Calculated properties

| Crystal | Symmetry | Case | Method | Remark | Result |
|---|---|---|---|---|---|
| ZrHfO4 | Pc, #7 | Sr-on-Hf substitution neighboring a Si-on-Hf substitution, ferroelectric orthorhombic phase with alternating (001) planes of Hf and Zr, q = -2 | r²SCAN | such values missed their lab check | initial-state O 1s core-level binding energy shift relative to the pristine crystal for an atom 3.2 Å from the defect center -0.64 eV; initial-state O 1s core-level binding energy shift relative to the pristine crystal for an atom 3.3 Å from the defect center 0.15 eV; initial-state O 1s core-level binding energy shift relative to the pristine crystal for an atom 3.5 Å from the defect center -0.71 eV; initial-state O 1s core-level binding energy shift relative to the pristine crystal for an atom 3.7 Å from the defect center -1.07 eV; initial-state O 1s core-level binding energy shift relative to the pristine crystal for an atom 3.8 Å from the defect center -0.13 eV; initial-state O 1s core-level binding energy shift relative to the pristine crystal for an atom 4.0 Å from the defect center -0.58 eV |
| monoclinic HfO2 | - | Sn-on-Hf substitution neighboring a Lu-on-Hf substitution, charge state -1 | r²SCAN | such values missed their lab check | initial-state O 1s core-level binding energy shift relative to the pristine crystal for an atom 0.7 Å from the defect center -0.37 eV; initial-state O 1s core-level binding energy shift relative to the pristine crystal for an atom 2.3 Å from the defect center -0.13 eV; initial-state O 1s core-level binding energy shift relative to the pristine crystal for an atom 2.4 Å from the defect center -0.04 eV; initial-state O 1s core-level binding energy shift relative to the pristine crystal for an atom 2.5 Å from the defect center -0.39 eV; initial-state O 1s ΔBE referenced to the defect-free host (1 atom, distance to defect center 3.0 Å, algebraic minimum over 2 nonequivalent sites at that distance) -0.57 eV; initial-state O 1s core-level shift (CLS, binding-energy scale) from pristine bulk for one atom in the shell 3.0 Å from the defect center, higher in value of the shell's 2 site classes -0.31 eV |